Computed values

Au₃Mg₄ in No. 139 (biaxial ε_∥ = +1.2%, (110) plane) was studied in r2SCAN, where its electronic density of states near the Fermi level (within about 0.2 eV) equals 0.298 states/eV per atom, its strain energy equals 2.587 meV per atom and its average in-plane stress (tensile positive) equals 1.810 GPa.
Hg₂PoTe in No. 123 (+1% [110] uniaxial strain) was studied in LDA, where its atomic volume equals 28.0 A^3/atom.
VCrIr₆ in No. 123 was studied in OFR2, where its electronic density of states near the Fermi level (within about 0.2 eV) equals 0.688 states/eV per atom, its spin polarisation of the electronic states near the Fermi level equals 34.74 % and its highest spin magnetic moment among all atomic sites equals 1.905 μ_B.
Within SCAN, Ti₂W₇ in No. 164 (remark: doubtful: it includes the strain energy of another functional's geometry) is found to have a formation energy per atom of -0.08 eV/atom.
Within PET-OMat-S (machine-learned potential), W₄Pd₅Pt₃ in No. 5 is found to have a formation energy per atom of -0.21 eV/atom.
Rh₂CoPtAl₄ in No. 166 (biaxial ε_∥ = +2%, (0001) plane) was studied in PBEsol, where its strain perpendicular to the (0001) plane equals -1.238 %.
Within r2SCAN, ordered GaAsSe₁.₅Te₁.₅ in No. 10 is found to have a length of lattice vector a of 6.738 Å, a lattice parameter b of 3.910 Å, a c lattice constant of 10.09 Å, a density of 5.814 g/cm3, a nearest-neighbor distance averaged over all atoms of 2.667 Å and a β angle of the conventional unit cell of 102.5 deg.
Within optB88-vdW, MoSnPt₃Se₁₀ in No. 156 is found to have an electronic density of states near the Fermi level (within about 0.4 eV) of 0.306 states/eV per atom.